Computed values

At the PBE level, Ta2MoN3 in R32 (remark: doubtful: it includes the strain energy of another functional's geometry) shows an energy of mixing ΔE$_{mix}$ (reference states: MoN and TaN, both in space group P$\bar{6}$m2) of -3.654 meV/atom.